crystal; symmetry; expt.; functional; remark; energy of formation [eV/atom]
Na2InBO4; I-4; -; HSE06; -; -1.91
RbAg2AuSe2; C2/m; -; PBEsol; -; -0.38
MnFe3C4; Pmm2; -; PBEsol; -; 0.49
SnO2; Fd-3m; SnO2 (tetragonal, P42/mnm): formation enthalpy = -580.7 kJ/mol, or -2.006 eV/atom (298 K); HSE06; -; -1.49
Zr2GeSbTe2; P-4m2; -; MS-PBEl; doubtful: it includes the strain energy of another functional's geometry; -0.80
Ta3MgN; Cmcm; -; PBEsol; -; -0.42
AsTe; Fm-3m; -; PBEsol; -; 0.07
Ga4Al2AsSb5; C2; -; r2SCAN; -; -0.27
Ta3V2CN4; P3m1; -; r2SCAN+SOC; -; -1.09
Sc4P3S; Cmmm; -; HSE06; -; -1.85
Cr3Sn; Pm-3n; -; HSE06; -; 1.14
Ga4NAs2Sb; R3m; -; PBEsol; -; -0.05
Ni3O8; R-3; -; vdW-DF2; doubtful: it includes the strain energy of another functional's geometry; -0.60
Ti4V5; I4/mmm; -; r2SCAN+D3(BJ); doubtful: it includes the strain energy of another functional's geometry; 0.10
In4Al3N2As5; R3m; -; PET-MAD-S 1.6 (machine-learned potential); -; -0.27
Mn6CoNi3; P4mm; -; PBEsol; doubtful; 0.01
CsDyO2; R-3m; -; SevenNet-0 (machine-learned potential); -; -2.66
Ga2SnI6; R3; -; rev-vdW-DF2; -; -0.77
Ce2AgAuSn2; P3m1; -; WC; doubtful: it includes the strain energy of another functional's geometry; -0.62
In4SnSe4; Pa-3; -; PET-MAD-S 1.6 (machine-learned potential); -; -0.60
Na2AuCoO4; Pm; -; r2SCAN; doubtful: it includes the strain energy of another functional's geometry; -1.19
YFeGa5; P4/mmm; -; r2SCAN; doubtful: it includes the strain energy of another functional's geometry; -0.35
In4Al3As4Sb3; R3m; -; r2SCAN; -; -0.33
Ba4As2O; I4mm; -; MACE-MPA-0 (machine-learned potential); -; -1.53